{"formula": "interstitial H near the interface of SiO2 on relaxed Si0.25Ge0.75(001)", "case": "depth 8.6 Å in Si0.25Ge0.75 from interface 1, 1 Ge + 1 Si neighbours for q = +1, 1 Si for q = -1", "xc": "HSE", "remark": "one site in one model; a metastable level; this method missed its lab check", "+1/0 trap level above the Si0.25Ge0.75 valence band edge [eV]": 0.59, "depth of the (+1/0) level below the Si0.25Ge0.75 conduction band minimum [eV]": 0.24, "thermodynamic transition level ε(+1/0) relative to the valence band maximum of amorphous SiO2 [eV]": 4.96, "trap level (+1/0) below EC of a-SiO2 [eV]": 2.51, "0/-1 trap level above the Si0.25Ge0.75 valence band edge [eV]": 0.10, "depth of the (0/-1) level below the Si0.25Ge0.75 conduction band minimum [eV]": 0.73}